{"compound": "Co4PtNi", "space_group": "P6/mmm, No. 191", "system": "at 9 GPa", "method": "PBEsol+DMFT", "maximum PM-phase persistent d-shell moment [μB]": 1.069, "largest instantaneous d-shell moment m_inst [μB]": 1.702, "quasi-particle mass in units of the bare band mass": 2.645}